Relaxed structures from a DFT study of N on C's site at the intrinsic stacking fault on (111) in C (Fd-3m)

They can include metastable forms and reference structures, such as a clean host or a free molecule. Learned potentials proposed many of the starting structures, and made any amorphous part.

A guest at one site (C263N, net moment 1 μB), relaxed in r2SCAN:
264
Lattice="7.5515 -4.3599 0 0 8.7197 0 0 0 22.6649" pbc="T T T"
N 0.188 -0.108 0.051
C 3.783 -2.184 1.514
C 6.296 -2.19 1.501
C 0.052 -0.03 1.513
C 2.538 -0.006 1.522
C 5.044 -0.001 1.514
C 1.266 2.173 1.513
C 3.785 2.179 1.513
C 6.303 2.178 1.513
C 0.006 4.353 1.513
C 2.523 4.352 1.514
C 5.045 4.363 1.501
C 1.274 6.525 1.522
C 5.043 -2.911 2.024
C 3.79 -0.731 2.032
C 6.301 -0.734 2.024
C 0.012 1.441 2.008
C 2.529 1.449 2.029
C 5.044 1.451 2.028
C 1.266 3.627 2.028
C 3.787 3.63 2.024
C 6.31 3.63 2.008
C 0.01 5.806 2.029
C 2.528 5.804 2.032
C 1.288 -0.743 2.051
C 5.044 -2.912 3.566
C 1.278 -0.737 3.581
C 3.788 -0.732 3.572
C 6.302 -0.734 3.566
C 0.01 1.441 3.56
C 2.528 1.449 3.57
C 5.045 1.45 3.568
C 1.267 3.627 3.568
C 3.787 3.629 3.566
C 6.308 3.631 3.56
C 0.009 5.807 3.57
C 2.529 5.805 3.572
C 6.303 -3.639 4.078
C 2.532 -1.461 4.09
C 5.045 -1.459 4.083
C 1.27 0.72 4.083
C 3.786 0.722 4.084
C 6.302 0.721 4.082
C 0.009 2.898 4.077
C 2.527 2.902 4.082
C 5.046 2.903 4.077
C 1.268 5.08 4.084
C 3.787 5.081 4.083
C 0.012 7.261 4.083
C 6.302 -3.638 5.622
C 2.528 -1.459 5.628
C 5.043 -1.458 5.624
C 1.267 0.723 5.624
C 3.785 0.723 5.624
C 6.301 0.722 5.623
C 0.008 2.9 5.621
C 2.526 2.903 5.623
C 5.044 2.903 5.621
C 1.267 5.081 5.624
C 3.785 5.082 5.624
C 0.008 7.262 5.624
C 3.785 -2.185 6.14
C 6.301 -2.185 6.137
C 0.008 -0.004 6.137
C 2.526 -0.004 6.138
C 5.042 -0.004 6.138
C 1.266 2.176 6.137
C 3.784 2.177 6.136
C 6.301 2.176 6.137
C 0.008 4.355 6.136
C 2.525 4.356 6.138
C 5.043 4.356 6.137
C 1.267 6.535 6.138
C 3.783 -2.183 7.68
C 6.299 -2.183 7.679
C 0.006 -0.003 7.679
C 2.523 -0.003 7.679
C 5.04 -0.003 7.679
C 1.265 2.177 7.679
C 3.782 2.177 7.678
C 6.299 2.177 7.679
C 0.006 4.356 7.678
C 2.523 4.357 7.679
C 5.041 4.357 7.679
C 1.264 6.536 7.679
C 5.04 -2.91 8.193
C 1.264 -0.729 8.193
C 3.781 -0.729 8.193
C 6.298 -0.73 8.193
C 0.006 1.45 8.193
C 2.523 1.451 8.193
C 5.04 1.451 8.193
C 1.264 3.63 8.193
C 3.781 3.631 8.193
C 6.298 3.63 8.193
C 0.005 5.81 8.193
C 2.523 5.81 8.193
C 5.038 -2.908 9.733
C 1.262 -0.728 9.733
C 3.779 -0.728 9.733
C 6.296 -0.728 9.733
C 0.004 1.452 9.733
C 2.521 1.452 9.733
C 5.038 1.452 9.733
C 1.262 3.632 9.733
C 3.779 3.632 9.733
C 6.296 3.632 9.733
C 0.003 5.811 9.733
C 2.521 5.811 9.733
C 6.296 -3.635 10.251
C 2.52 -1.455 10.251
C 5.037 -1.455 10.251
C 1.261 0.725 10.251
C 3.779 0.725 10.251
C 6.296 0.725 10.251
C 0.003 2.905 10.251
C 2.52 2.905 10.251
C 5.037 2.905 10.251
C 1.261 5.085 10.251
C 3.779 5.085 10.251
C 0.003 7.265 10.251
C 6.293 -3.633 11.815
C 2.518 -1.453 11.814
C 5.035 -1.453 11.815
C 1.259 0.727 11.814
C 3.776 0.727 11.814
C 6.293 0.727 11.814
C 0.001 2.907 11.815
C 2.518 2.907 11.814
C 5.035 2.907 11.815
C 1.259 5.087 11.814
C 3.776 5.087 11.815
C 0 7.266 11.814
C 5.034 -2.906 12.336
C 1.258 -0.726 12.336
C 3.776 -0.726 12.336
C 6.293 -0.726 12.336
C 0 1.454 12.336
C 2.517 1.454 12.336
C 5.034 1.454 12.336
C 1.259 3.634 12.336
C 3.776 3.633 12.336
C 6.293 3.634 12.336
C 0 5.814 12.336
C 2.517 5.814 12.336
C 5.032 -2.905 13.9
C 7.549 -2.905 13.9
C 1.256 -0.725 13.899
C 3.773 -0.725 13.899
C 6.291 -0.725 13.9
C 2.515 1.455 13.9
C 5.032 1.455 13.9
C 7.549 1.455 13.9
C 1.256 3.635 13.9
C 3.773 3.635 13.9
C 6.29 3.635 13.9
C 2.514 5.815 13.899
C 6.29 -3.631 14.418
C 2.513 -1.451 14.416
C 5.031 -1.451 14.417
C 7.549 -1.451 14.418
C 1.255 0.729 14.418
C 3.773 0.729 14.418
C 6.29 0.729 14.418
C 2.514 2.908 14.418
C 5.031 2.908 14.418
C 7.548 2.909 14.418
C 1.256 5.089 14.418
C 3.773 5.088 14.417
C 6.288 -3.63 15.958
C 2.511 -1.449 15.955
C 5.029 -1.45 15.957
C 7.547 -1.45 15.958
C 1.253 0.73 15.958
C 3.771 0.73 15.958
C 6.288 0.73 15.958
C 2.512 2.909 15.958
C 5.029 2.909 15.958
C 7.546 2.91 15.958
C 1.254 5.09 15.958
C 3.77 5.09 15.957
C 7.546 -4.356 16.473
C 3.767 -2.175 16.467
C 6.288 -2.176 16.472
C 2.511 0.004 16.471
C 5.029 0.004 16.471
C 7.547 0.005 16.473
C 1.253 2.183 16.473
C 3.77 2.182 16.473
C 6.288 2.184 16.473
C 2.512 4.363 16.471
C 5.029 4.363 16.472
C 1.252 6.544 16.471
C 7.544 -4.355 18.016
C 3.764 -2.173 18.004
C 6.284 -2.175 18.012
C 2.509 0.005 18.013
C 5.028 0.005 18.012
C 7.545 0.006 18.016
C 1.25 2.183 18.016
C 3.768 2.183 18.016
C 6.286 2.186 18.016
C 2.51 4.363 18.012
C 5.026 4.365 18.012
C 1.251 6.545 18.013
C 5.017 -2.896 18.513
C 7.543 -2.904 18.532
C 1.252 -0.722 18.528
C 3.767 -0.72 18.524
C 6.287 -0.721 18.527
C 2.507 1.455 18.531
C 5.028 1.458 18.528
C 7.545 1.462 18.531
C 1.252 3.636 18.528
C 3.768 3.636 18.527
C 6.287 3.64 18.532
C 2.508 5.818 18.524
C 5.01 -2.892 20.04
C 7.537 -2.905 20.078
C 1.254 -0.724 20.072
C 3.769 -0.719 20.065
C 6.287 -0.72 20.068
C 2.507 1.454 20.078
C 5.03 1.46 20.069
C 7.546 1.462 20.078
C 1.251 3.634 20.069
C 3.767 3.636 20.068
C 6.284 3.646 20.078
C 2.507 5.816 20.065
C 6.256 -3.612 20.572
C 2.515 -1.452 20.582
C 7.545 -1.453 20.583
C 5.023 -1.441 20.575
C 1.243 0.717 20.597
C 3.772 0.732 20.583
C 6.29 0.734 20.584
C 2.51 2.906 20.584
C 5.031 2.913 20.583
C 1.252 5.087 20.583
C 3.76 5.09 20.575
C 0 7.285 20.597
C 6.084 -3.512 22.036
C 2.526 -1.458 22.125
C 7.541 -1.463 22.121
C 5.021 -1.423 22.121
C 3.788 0.736 22.125
C 6.299 0.737 22.124
C 2.512 2.897 22.124
C 5.038 2.921 22.121
C 1.257 5.071 22.125
C 3.744 5.083 22.121
C 1.287 0.692 22.15
C 0.045 7.26 22.15
C 3.772 -2.178 22.637
C 6.264 -2.167 22.621
C 2.55 -0.003 22.642
C 5.036 0.019 22.636
C 7.55 -0.005 22.637
C 1.248 2.161 22.644
C 3.78 2.184 22.637
C 6.304 2.199 22.644
C 2.502 4.35 22.636
C 5.009 4.379 22.621
C 1.278 6.514 22.642
